DFT results

Cu2CdGeTeSe3 (space group Cm) by DFT-r2SCAN → K0 60 GPa
orthorhombic PdSe2 (space group Pbca) by r2SCAN+rVV10, with independent particles → film extinction coefficient at 365 nm 2.11, refractive index n of the film at 365 nm 2.61